B2GP-PLYP-D3(BJ)//ωB97X-D3(BJ) run on gas-phase dissociative electron attachment e⁻ + Si(NMe2)2(OH) → Si(NMe2)2 + OH⁻ (remark: not checked against measurements) finished: thermochemical threshold energy at 0 K = 1.72 eV
PBE0-D3(BJ)//ωB97X-D3(BJ) run on gaseous IrF2(OH), name: difluoro(hydroxo)iridium (remark: not checked against measurements) finished: vertical ionization energy = 10.36 eV, adiabatic ionization energy = 9.76 eV, vertical electron affinity = 2.06 eV, adiabatic electron affinity = 2.44 eV, anion vertical detachment energy = 2.90 eV
HSE06-D3(BJ)//r2SCAN+rVV10 run on Si(100)-(2×1), with one H on each dimer atom, reaction Si-H* + HfCp2Me2 → Si-Me* + HfH(C5H5)2Me (HfCp2Me2 = bis(cyclopentadienyl)dimethylhafnium), 1.18 nm² cell (remark: r2SCAN+rVV10 missed its lab check on barriers) finished: activation barrier (from the adsorbed state) = 1.01 eV, transition-state energy (relative to the separated reactants) = 0.32 eV
rev-vdW-DF2 run on Cp-covered Al/Co-terminated CoAl(110), supercell area of 0.91 nm² (remark: not checked against measurements; at best metastable in rev-vdW-DF2; a forced packing, past saturation) finished: mean formation energy per adsorbate (5.5 per nm², against CH4(g) and H2(g)) = 5.96 eV
r2SCAN+rVV10 run on silanol-terminated SiO2(101) in the α-cristobalite structure, α_OH = 4.9 OH/nm² (single silanols only), reaction O-AlMe(OiPr)* + O3 → O-AlMe(OCMe2-OOOH)* (oxidant's insertion; following O-H* + AlMe2(OiPr) → O-AlMe(OiPr)* + CH4; the grafted Al is bonded to one O and one OH of the surface), 1.63 nm² supercell (remark: the saddle covers only part of the step) finished: C-O distance at the transition state (a bond that the reaction forms) = 3.48 Å, H-O distance at the transition state (a bond that the reaction forms) = 1.29 Å, C-H distance at the transition state (a bond that the reaction breaks) = 1.27 Å, lower bound on the transition state's imaginary frequency = 776 cm-1
HSE06 on r2SCAN geometries run on amorphous indium gallium oxide with an atomic In:Ga ratio of 2:1, Ga atom (bonded to 4 O; to 5 O without the defect; 2.51 Å from the defect) at an O vacancy holding one H (charge -1; as H on metal; the missing O was bonded to 3 In and 1 Ga; nearest metals In at 1.7 Å, Ga at 2.2 Å, In at 2.2 Å, Ga at 2.5 Å and Ga at 3.5 Å) (remark: such values missed their lab check; a learned potential made the glass; metals trap two of the electrons, and in HSE06 such forms are almost never as stable as charge +1) finished: quadrupole coupling C_Q of ⁷¹Ga = -26.1 MHz
PBE0-D3(BJ)/SMD//B3LYP-D4 run on aqueous cleavage of the Si-C bond of Si(OH)3-C2H5 (a cluster model of a low-k film, as made or after a plasma) by water, 3 further explicit waters, in pure water, dissociative path (remark: this method missed its lab check; the change with temperature is unreliable) finished: log10 of the Eyring rate per bond in s⁻¹ (80 °C, in pure water) = -17.1, log10 of the Eyring rate per bond in s⁻¹ (160 °C, in pure water) = -13.2
PBEsol ΔSCF on r2SCAN+rVV10 geometries run on bare α-Al2O3(0001), surface O atom (bonded to 3 Al, and to Ta of the adsorbate; level with the adsorbate-free surface's top heavy atom; one of 3 alike) beside intact adsorbed TaCl5, coverage 0.73 per nm² (remark: its lab check passed, but had no case like this) finished: core-level O 1s binding energy (from the vacuum level of the adsorbate-free surface, calibrated to one measured line) = 536.44 eV, core-level O 1s binding-energy shift (relative to the substrate's own line) = 0.98 eV
DFT (PBEsol) run on 2×1-reconstructed (100) face of germanium with each row consisting of identically oriented OH–Ge–Ge–H dimers, band of the bend of OH bonded to Ge (2 modes per cell) at the reacting site before the step O-H* + Hf(NMe2)4 → O-Hf(NMe2)3* + HNMe2, 1.3 nm² surface cell (remark: not checked against measurements; rough, from few k-points) finished: infrared intensity (per cell, summed over both in-plane directions) = 470 km/mol
r2SCAN meta-GGA run on an N vacancy near the interface of Si3N4 on the polar faces of Al0.25Ga0.75N, 1.8 Å into the amorphous Si3N4 from interface 2, the N face, (000-1), of Al0.25Ga0.75N against Si3N4, at a site bonded to 3 Si (remark: one site in one model; a metastable level in HSE06; the glass itself may hold the carrier; the carrier is trapped on other atoms nearby; the same calculation in HSE06 missed its lab check) finished: transition level above valence band of Al0.25Ga0.75N (+1/0) = 2.63 eV
G0W0 from r2SCAN + r2SCAN relaxation energies run on tetragonal BTO, copper interstitial defect (remark: the perfect host is probably unstable at 0 K; a lower state may be missing; less sure for a partly filled d or f shell; the host's gap is unsure; a doubtful quasiparticle; not converged with the cell's size; not checked against measurements) finished: transition level above valence band (+2/+1) = 2.57 eV
ωB97X-D3(BJ) run on gaseous SiHBr⁻, doublet, anion of: bromosilylene finished: Si-H distance = 1.538 Å, Si-Br distance = 2.414 Å, Br-Si-H angle = 92 degrees
harmonic transition-state theory on RPBE//rev-vdW-DF2 run on reaction Ir(EtCp)(CO)2* → Ir(EtCp)(CO)* + CO* on Ir(111) finished: log10 of the forward rate constant in s⁻¹ (200 °C) = 13.0, log10 of the forward rate constant in s⁻¹ (300 °C) = 13.1, log10 of the forward rate constant in s⁻¹ (400 °C) = 13.1, log10 of the backward rate constant in s⁻¹ (300 °C, per site at unit coverages) = 2.1, log10 of the reaction probability per collision from the gas (300 °C) = 0.0
DFT (PBEsol) run on hcp cobalt, substitutional vanadium dopant (remark: the same calculation in RPBE missed its lab check) finished: lowest principal value of the elastic dipole (positive if it expands the crystal) = 0.2 eV, middle principal value of the elastic dipole (positive if it expands the crystal) = 1.3 eV, highest principal value of the elastic dipole (positive if it expands the crystal) = 1.3 eV
r2SCAN on HSE06 geometries run on β-silicon nitride, manganese at the silicon position, charge -1, spin 2, about Cs symmetry, nucleus: Si with 4 N at 1.69 to 1.75 Å, 3.1 Å from the atom with the most spin, mean of 2 alike (remark: the isotropic part lacks core polarization) finished: isotropic ²⁹Si hyperfine coupling a = -6.22 MHz, axial ²⁹Si hyperfine coupling b (A∥ = a + 2b) = -0.65 MHz
optB88-vdW//rev-vdW-DF2 run on hydrogen transfer from adsorbed Ta(NH)Br to the N-terminated ε-TaN(10-11) surface to form adsorbed TaNBr (remark: this method puts whole depositions too far uphill) finished: reaction energy (each species adsorbed separately) = -0.66 eV
DD-PBE0 run on oxygen vacancy in amorphous In–Ga–Zn–O (In:Ga:Zn = 1:3:2), model 8 (168 atoms/cell) (remark: a learned potential made the glass; not checked against measurements) finished: transition level below conduction band (+2/0, between each charge's most stable site) = 0.39 eV
ωB97X-D3(BJ) run on vapor-phase ligand metathesis of MoO2Br2 with AlH3 giving MoH(O)2Br and AlH2Br finished: activation entropy at 298 K and 1 bar (from separated reactants, singlet path) = -154.8 J/(mol K), zero-point contribution to the activation enthalpy (from separated reactants, singlet path) = 11.9 kJ/mol
RPBE//rev-vdW-DF2 run on reaction MoCp(CO)2(NO)* → MoCp(CO)2* + NO* on Mo(321) (remark: this method puts whole depositions too far uphill) finished: reaction energy (each species adsorbed separately) = -0.42 eV
ωB97M-V//ωB97X-D3(BJ) run on gaseous InHEt2, name: diethylhydridoindium finished: C 2p share of the orbital emptied by vertical ionization = 70 %, In 5p share of the orbital emptied by vertical ionization = 12 %, H 1s share of the orbital emptied by vertical ionization = 12 %, root-mean-square radius of the orbital emptied by vertical ionization = 2.2 Å
PBE0-D3(BJ) run on gaseous MoCl finished: dipole moment = 4.49 D, HOMO energy = -6.09 eV, computed HOMO-LUMO gap = 3.47 eV, zero-point energy = 2.2 kJ/mol, standard entropy at 298 K = 259 J/(mol K), harmonic wavenumber of the strongest infrared band = 373 cm-1
r2SCAN-D4//ωB97X-D3(BJ) run on the gas-phase ion-pair formation e⁻ + MoO(Me-amd) → MoO⁺ + Me-amd⁻ + e⁻, Me-amd: N,N'-dimethylacetamidinato (remark: not checked against measurements; a ground state's spin is unsure) finished: thermochemical threshold energy at 0 K = 10.49 eV
r2SCAN meta-GGA run on amorphous In-Ga-Zn oxide (In:Ga:Zn = 1:4:1), Ga atom (with a share of the trapped electrons; neighbours O at 1.87, 1.89 and 1.93 Å; nearest metal In at 2.60 Å; 3.46 Å from the defect) at interstitial H (charge -1; as a hydroxyl; nearest metals Ga at 2.4 Å, Ga at 2.4 Å, Ga at 2.5 Å, In at 2.7 Å and In at 2.9 Å) (remark: not checked against measurements; a learned potential made the glass; metals trap two of the electrons, and in HSE06 such forms are almost never as stable as charge +1; includes a lasting rearrangement of the glass; without the cell's charged background, about 0.2 eV higher per unit of positive charge; with the core hole its sign may differ) finished: initial-state Ga 1s binding-energy shift (relative to its element's mean in the defect-free film) = 0.12 eV, initial-state Ga 1s binding-energy shift (relative to the same atom without the defect) = 0.00 eV
HSE06 hybrid DFT run on Zn-doped, O-deficient tetragonal ZrO2 (P42/nmc) with Zn on 6.25% of cation sites and compensating vacancies on 3.12% of O sites, zero pressure, one Zr30Zn2O62 SQS (remark: not checked against measurements) finished: shortest edge of the pseudocubic cell = 5.077 Å, middle edge of the pseudocubic cell = 5.083 Å, longest edge of the pseudocubic cell = 5.178 Å
LC-ωPBE-D3(BJ)/SMD//B3LYP-D4 with no outer waters run on aqueous conversion of [Zn(C2H8N2)(H2O)4]²⁺ (octahedral, singlet, ligand bound by 2 amine N) to [Zn(C2H8N2)(H2O)3]²⁺ (trigonal bipyramidal, singlet, ligand bound by 2 amine N), balanced by liquid water; ligand, in any protonation state: ethylenediamine (remark: not checked against measurements) finished: standard Gibbs energy change at 25 °C = -2.0 kJ/mol
HSE06 hybrid DFT run on IGZO (InGaZnO4) (space group P2/m, #10), zinc–oxygen divacancy, cation-ordered phase, lowest-total-energy configuration at each defect charge (remark: the supercell may bias an open shell's anisotropy; a charge isn't stable at this strain; not checked against measurements) finished: change in formation energy at a hydrostatic volume change of -1.5% (charge +1, Fermi level at the valence band top) = 11 meV, change in formation energy at a hydrostatic volume change of +1.5% (charge +1, Fermi level at the valence band top) = -35 meV, change in formation energy at -2% biaxial strain in the (001) plane (charge +1, Fermi level at the valence band top) = 202 meV, change in formation energy at +2% biaxial strain in the (001) plane (charge +1, Fermi level at the valence band top) = -242 meV, change in formation energy at -1% strain under uniaxial stress along [100] (charge +1, Fermi level at the valence band top) = 73 meV, change in formation energy at +1% strain under uniaxial stress along [100] (charge +1, Fermi level at the valence band top) = -81 meV
HSE06-D3(BJ)//r2SCAN+rVV10 run on fluorinated rutile SnO2(110), with 4.7 terminal F and 4.7 bridging F per nm², etch step *SnF + *O + HF(g) + HF(g) → *SnF-F + *O-H + HF(g) (HF splitting its H-F bond over SnF and O, with a second HF as the proton's relay), cell area 1.29 nm² (remark: not checked against measurements; sensitive to the slab's thickness) finished: co-adsorption energy of both molecules before reaction (negative if bound) = -0.77 eV
r2SCAN (VASP) run on aluminum (Al) (space group Fm-3m, #225), As replacing Al at the coherent twin interface with (111) twin plane finished: Bader charge of As (on the site nearest the fault plane) = -1.5 e, shortest As-Al distance (on the site nearest the fault plane) = 2.845 Å, displacement of As off its site (on the site nearest the fault plane) = 0.00 Å, Bader charge of As (far from the fault) = -1.5 e, shortest As-Al distance (far from the fault) = 2.847 Å, displacement of As off its site (far from the fault) = 0.00 Å
r2SCAN meta-GGA run on oxygen-deficient ferroelectric o-phase Hf0.5Zr0.5O2 (Pca2_1), uncompensated, O-site vacancy fraction 3.12%, film orientation (001), 0% biaxial strain, Hf16Zr16O62 simulation cell, one quasi-random structure (remark: not checked against measurements) finished: mean static permittivity (at fixed strain) = 23.5, static permittivity normal to the film (at fixed strain) = 24.3, mean optical permittivity = 5.27, static permittivity along the long axis a (at fixed strain) = 20.8, static permittivity along b (at fixed strain) = 25.5, static permittivity along the polar axis c (at fixed strain) = 24.3
r2SCAN + defect scattering theory run on cobalt disilicide (CoSi2) (space group Fm-3m, #225), copper interstitial defect (remark: not checked against measurements) finished: residual resistivity in the dilute limit = 7.66 μΩ cm per at.%
HSE06 hybrid DFT run on single H adatom on a freestanding 1T-PtS2 monolayer (remark: such sites, shapes and spins missed their lab check) finished: height of the H atom above the sheet's outer atomic plane (charge 0) = 1.10 Å, Bader charge of the H atom (charge 0) = 0.02 e, net spin moment (charge -1) = 0.0 μB, distance from the H atom to its nearest neighbour, S (charge -1) = 1.57 Å, Bader charge of the H atom (charge -1) = 0.16 e
r2SCAN-D4//ωB97X-D3(BJ) run on gas-phase ion-pair formation e⁻ + InMe(OAc) → InMe⁺ + OAc⁻ + e⁻ (remark: not checked against measurements) finished: thermochemical threshold energy at 0 K = 7.19 eV